Crystal	Symmetry	Theory	ΔE_mix vs. Ia-3 Si and Ia-3 Ge [meV/atom]
triclinic Si5Ge3	P1, no. 1	Tersoff (force field)	8.015